First-principles data

Within NEVPT2, KBaGaTeO6 (space group F-43m) is found to have an energy of Cr³⁺'s ⁴T2 band of 1.57 eV and an energy of Cr³⁺'s ⁴T1(F) band of 2.48 eV.